Calculated properties

substitutional W on an Zn site with added H near the amorphous HfO2/amorphous InGaZn4O7 interface (at a depth of 0.3 Å in amorphous HfO2 from interface 1) was studied in HISS (remark: one site in one model; the glass itself may hold the carrier; the passivant doesn't stay bonded at the defect; includes a wider rearrangement of the stack; the same calculation in HSE06 missed its lab check), where its transition level above valence band of amorphous InGaZn4O7 (+5/+4) equals 3.14 eV.